1. (001) TiV3 surface (#63), 8.4 Å thick film: DFT-PBEsol surface energy 2.34 J/m²
2. (10-10) Mn5Co surface (#189), 14.7 Å thick film: vdW-DF3-opt2 (remark: doubtful: it includes the strain energy of another functional's geometry) surface energy 3.64 J/m²